Crystal & Symmetry & Method & Volume [Å³ per atom] \\
\hline
FeK6Si8 & P-1, no. 2 & r²SCAN & 30.4 \\
AlKSe2 & I4/mcm, no. 140 & r²SCAN & 26.2 \\
RbPb2BiSe4 & R-3m & r²SCAN & 31.3 \\
CoRh2Zn & Fm-3m, no. 225 & r²SCAN & 13.2 \\
WZn3As4 & I-42m & r2SCAN+rVV10 & 22.4 \\
CdO2Rb2 & C2/c, no. 15 & r²SCAN & 21.5 \\
B2Fe5Zn & I4/mcm, no. 140 & r²SCAN & 10.1 \\
Al4LiMgO16V6 & R-3m, no. 166 & r²SCAN & 9.8 \\